Simulation summary

formula & symmetry & system & method & remark & result \\
\hline
rocksalt magnesium oxide & - & point defect Rh_Mg, atoms exchanged with reservoirs of the pure elements & HSE06 & a hybrid suits this metal reservoir poorly; not checked against measurements & formation energy with Fermi level in mid gap 4.75 eV; most stable charge with Fermi level in mid gap 1 e; formation energy with Fermi level at valence band top (charge +2) 0.82 eV; formation energy with Fermi level at valence band top (charge +1) 1.48 eV; formation energy with Fermi level at valence band top (charge 0) 5.19 eV; formation energy with Fermi level at valence band top (charge -1) 9.65 eV \\
Ga2O3 in the amorphous phase & - & O atom (bonded to 3 Ga at 1.88 to 2.02 Å), defect-free, melt-quenched sample 1 & HSE06 on r2SCAN geometries & such values missed their lab check; a learned potential made the glass & quadrupole coupling C_Q of ¹⁷O 4.73 MHz \\
a-SiO2/β-Ga2O3(010) & - & model's 17 O atoms bonded to one Ga and one Si in the amorphous SiO2 in a stack & PBEsol on HSE06 geometries & atoms' shifts narrowly missed their lab check; one small model of the interface; includes this model's interface dipole & mean initial-state O 1s binding-energy shift (relative to the mean line inside the β-Ga2O3) -1.04 eV; lowest initial-state O 1s binding-energy shift (relative to the mean line inside the β-Ga2O3) -2.02 eV; highest initial-state O 1s binding-energy shift (relative to the mean line inside the β-Ga2O3) -0.29 eV \\
amorphous In-Zn oxide (In:Zn = 1:5) & - & O atom (bonded to 1 In and 3 Zn; 3.07 Å from the defect) at interstitial H (charge +1; as a hydroxyl; nearest metals Zn at 2.4 Å, Zn at 2.4 Å, Zn at 2.6 Å, Zn at 2.7 Å and Zn at 2.7 Å) & r2SCAN & such values missed their lab check; a learned potential made the glass & quadrupole coupling C_Q of ¹⁷O -1.26 MHz; field-gradient asymmetry η 0.57 \\
gas-phase dissociative ionization e⁻ + Se(NH2)(NEtMe) → Se(NEtMe) + NH2⁺ + 2 e⁻ & - & - & CCSD(T)//ωB97X-D3(BJ) & not checked against measurements & thermochemical threshold energy at 0 K 13.35 eV \\
wurtzite aluminum nitride & - & point defect Ga_Al, charge-state-specific ground-state geometry & HSE06 & not checked against measurements & relaxation volume (charge 0) 2.0 Å³; slope of the formation energy with tensile biaxial strain in the (001) plane (charge 0) -29 meV/%; slope of the formation energy with tensile strain under uniaxial stress along [100] (charge 0) -10 meV/% \\
SrNi4Sn2 & I4/mcm & r2SCAN structure & HSE06 & - & mean Fermi velocity 4.94 ×10⁵ m/s \\
gas-phase abstraction from RhCl3 by CH3 to form RhCl2 and CH3Cl & - & - & PBE0-D3(BJ)//ωB97X-D3(BJ) & the same calculation in ωB97M-V missed its lab check on activation energies; a ground state's spin is unsure & activation enthalpy at 298 K (from separated reactants, quartet path) -67.4 kJ/mol \\
Pt4/Al(111) & - & most stable cluster geometry obtained, surface reaction not included & r2SCAN+rVV10 & this method missed its lab check; a larger cell may hold a lower, longer shape; rests on an intact structure that is metastable against reacting with the surface & binding energy per atom against isolated adatoms (positive if bound) 0.11 eV; energy to detach one atom as an isolated adatom -0.03 eV; energy per atom relative to the bulk metal -0.42 eV; binding energy per atom against free atoms (positive if bound) 6.53 eV; energy to split into adsorbed clusters of 2 and 2 atoms 0.21 eV \\
Bi2Pd2Sr & P4/nmm, No. 129 & r2SCAN-optimized geometry & r2SCAN + SOC + Boltzmann transport with a constant mean free path & the same calculation in r2SCAN missed its lab check; without dispersion, so weakly bound layers or chains may lie too far apart; so anisotropic that a polycrystal's value can lie far from the mean & apparent carrier density from the size of the mean Hall coefficient at 295 K 14.0 ×10²² cm⁻³; Hall mobility at 295 K per nm of mean free path 0.201 cm²/(V s) \\
gas-phase reaction InPh3 → InPh2 + Ph & - & - & a collision-limit estimate on ωB97M(2)//PBE0-D3(BJ) & not checked against measurements & log10 of an upper bound on the high-pressure rate constant in s⁻¹ (200 °C) -15.2; log10 of an upper bound on the high-pressure rate constant in s⁻¹ (300 °C) -8.9; log10 of an upper bound on the high-pressure rate constant in s⁻¹ (400 °C) -4.5 \\
W in place of one Si atom 2.3 Å below the Mo/Si-terminated tetragonal MoSi2(110) surface & - & - & r2SCAN+rVV10 on rescaled rev-vdW-DF2 geometries & the same calculation in rev-vdW-DF2 missed its lab check on pure metals & substitution energy (W taken from solid W, Si returned to solid Si) 2.71 eV; segregation energy (from the like site 4.5 Å deep, negative if this site is favored) -0.79 eV \\
gaseous acetaldehyde (MeCHO) & - & C atom (bonded to H, O and C), isolated molecular species & r2SCAN on r2SCAN+rVV10 geometries & - & Bader charge of C (ground state) 1.03 e; Bader charge of C (with the core hole, counting its charge) 0.03 e \\
H atom loss from gaseous GaHBr2 to form GaBr2 & - & - & ωB97M-V//ωB97X-D3(BJ) & not checked against measurements & bond dissociation energy at 0 K 3.16 eV \\
InGaZnO4 in the amorphous phase & - & Zn atom (bonded to 4 O; 2.31 Å from the defect) at interstitial H (charge +1; as a hydroxyl; nearest metals Zn at 2.3 Å, Zn at 2.5 Å, In at 2.5 Å, In at 2.6 Å and In at 2.8 Å) & HSE06 on r2SCAN geometries & such values missed their lab check; a learned potential made the glass & quadrupole coupling C_Q of ⁶⁷Zn 28.3 MHz \\
clean Mo(110) & - & reaction Ru(EtCp)2 → C14H17Ru* + H* (by C-H scission; Ru(EtCp)2 = bis(ethylcyclopentadienyl)ruthenium) at a full inhibitor layer of aniline (bound by aniline → C6H6N* + ½ H2; 2.6 per nm²), less one molecule per cell,, 1.54 nm² slab cell, gas phase at 10 Pa & transition-state theory on optB88-vdW//r2SCAN+rVV10 & not checked against measurements; with estimated vibrations & log10 of the net rate per site in s⁻¹, ignoring competing reactions (150 °C) 4.2; log10 of the net rate per site in s⁻¹, ignoring competing reactions (250 °C) 4.1; log10 of the net rate per site in s⁻¹, ignoring competing reactions (350 °C) 4.1 \\
amorphous Si3N4 surface with 4.3 NH2 nm⁻² and 4.3 NH nm⁻² & - & reaction N-H* + MoCp2H2 → N-MoH(C5H5)2* + H2 (MoCp2H2 = bis(cyclopentadienyl)dihydridomolybdenum), 1.16 nm² slab cell, gas phase at 10 Pa & transition-state theory on HSE06-D3(BJ)//r2SCAN+rVV10 & r2SCAN+rVV10 missed its lab check on sticking probabilities; its edge-sharing tetrahedra may be unusually reactive; one patch of a glass that a learned potential made; the slab has a lower form; with estimated vibrations & log10 of the rate constant of the reaction from the adsorbed state in s⁻¹ (250 °C) -14.0 \\
zincblende Ge0.5Si0.5 & - & point defect Cu_Si & DD-RSH-CAM & - & distance from the Cu atom to its nearest neighbour, Ge (charge +1) 2.36 Å; displacement of the Cu atom from the lattice site (charge +1) 0.09 Å; distance from the Cu atom to its nearest neighbour, Ge (charge 0) 2.33 Å; displacement of the Cu atom from the lattice site (charge 0) 0.02 Å; distance from the Cu atom to its nearest neighbour, Ge (charge -1) 2.30 Å; displacement of the Cu atom from the lattice site (charge -1) 0.01 Å \\
atomic I adsorbed on Si/Ti-terminated Ti5Si3(0001) & - & - & rev-vdW-DF2 & this method missed its lab check on binding energies; the program warned about an electronic state & harmonic free energy of adsorption at 10 Pa (200 °C) -3.07 eV; harmonic free energy of adsorption at 10 Pa (300 °C) -2.86 eV; harmonic free energy of adsorption at 10 Pa (400 °C) -2.65 eV \\
gaseous TaOF2⁺ & - & cation of: difluorooxotantalum & ωB97M-V//ωB97X-D3(BJ) & - & ground-state spin multiplicity 1 \\
Al3Y & P63/mmc & Y vacancy & PBEsol + dilute-defect thermodynamics & the same calculation in r2SCAN missed its lab check on diffusion in compounds & effective (Arrhenius) formation energy at 300 °C (stoichiometric crystal) 1.90 eV; effective (Arrhenius) formation energy at 300 °C (0.2 at.% excess Al) 0.70 eV; effective (Arrhenius) formation energy at 300 °C (0.2 at.% excess Y) 3.78 eV \\
p(2×2) asymmetric-dimer structure of clean Si(100) & - & SiCl4 adsorbed, A = 1.18 nm² per cell & r2SCAN+rVV10 & - & molecular adsorption energy (negative if bound) -0.42 eV \\
AlHCp adsorbed on Al-terminated Al3Ti(110) & - & - & r2SCAN+rVV10//rev-vdW-DF2 & the same calculation in rev-vdW-DF2 missed its lab check & formation energy (against Al(s), CH4(g) and H2(g)) 5.29 eV \\
metal-insulator-metal stack (amorphous HfO2, TaN(001) electrodes, O excess of 4.8 atoms/nm²) & - & O atom (bonded to 2 Hf at 2.01 to 2.10 Å and 1 Ta at 2.38 Å; 1.8 Å from the defect's centre; 2.2 Å into the amorphous HfO2 from the electrode's outer plane) at an O vacancy (3.8 Å into the amorphous HfO2 from the electrode's outer plane) in a stack & r2SCAN ΔSCF & atoms' shifts narrowly missed their lab check; one small model of the interface; the stack has a lower, rebuilt form; the shift's zero is unsure by a few tenths of an eV & core-level O 1s binding-energy shift (relative to the mean line 3 to 5.5 Å from the metal in the amorphous HfO2 without the defect) 0.01 eV \\
clean Ru(0001) & - & C atom (bonded to 3 H and C; one of 2 alike) of intact adsorbed Ru(EtCp)2, at a coverage of 0.99/nm² & PBEsol ΔSCF on r2SCAN+rVV10 geometries & its lab check passed, but had no case like this; at best metastable, as a reacted form is lower & core-level C 1s binding energy (from the Fermi level, calibrated to one measured line) 284.86 eV \\
gaseous Sb(SiMe3)3 & - & - & PBE0-D3(BJ) & - & dipole moment 1.35 D; HOMO energy -5.94 eV; theoretical HOMO-LUMO gap 5.60 eV; zero-point energy 880.4 kJ/mol; standard entropy at 298 K 689 J/(mol K); harmonic wavenumber of the strongest infrared band 842 cm-1 \\
titanium disilicide & Fddd, No. 70 & Mn impurity, Δμi ≤ 0 and vacancy E_f ≥ 0 as the only bounds on the rich limits, no limits from other compounds & optB86b-vdW on r2SCAN geometries & not checked against measurements & equilibrium activation energy of diffusion as an interstitial, from its most stable site (Ti-rich) 2.01 eV; equilibrium activation energy of diffusion as an interstitial, from its most stable site (Si-rich) 3.27 eV \\
rhodium & Fm-3m, No. 225 & La impurity & RPBE on r2SCAN geometries & the same calculation in r2SCAN missed its lab check on differences between solutes & equilibrium activation energy of diffusion by vacancies, from its most stable site 2.52 eV \\
near-interfacial V_O defect with one H atom added, a-HfO2 on a-In2O3 & - & 5.4 Å from interface 1 on the amorphous HfO2 side & r2SCAN & one site in one model; shallow levels aren't counted; the passivant doesn't stay bonded at the defect; includes a wider rearrangement of the stack & stable charge across the gap of amorphous In2O3 3 e \\
layered hexagonal (held flat) AlN with Y on 8.33% of the cation sites & - & stress-free, one quasi-random Al44Y4N48 cell & LDA & not checked against measurements & energy relative to the wurtzite phase 174.3 meV per formula unit \\
interstitial O atom in the vicinity of the a-Al2O3/a-InGa3Zn2O8 interface & - & depth of 2.9 Å in amorphous Al2O3 from interface 2, 2 O neighbor(s) in charge state +2, 3 Al neighbor(s) in charge state -2 & TASK & one site in one model; one charge is only metastable; the glass itself may hold the carrier; the same calculation in HSE06 missed its lab check & transition level above valence band of amorphous InGa3Zn2O8 (+2/+1) -0.87 eV \\
S substituting for Ni at the coincidence interface of NiAl(110) with two sheets of graphene & - & one solute atom per 1.04 nm², matched at 9:20 surface cells, rotated by 30°, graphene strained by 0.8% and -1.2% & RPBE+D4 & not checked against measurements; an idealized interface, with no sites tried inside the graphene; the solute relaxes over 1 Å off that site & segregation energy from a substitutional site in bulk NiAl (negative if bound) (most stable site) -2.50 eV \\